Calculated properties

Rb2TbScTe4 in P2/m, substitutional Mg on the Tb site (Mg_{Tb}), in the growth that favours it most by r²SCAN+rVV10 with HSE06 band edges (remark: further charges may be stable) → defect formation energy at the valence band maximum (q = 0) 0.86 eV, defect formation energy at the valence band maximum (q = -1) 0.98 eV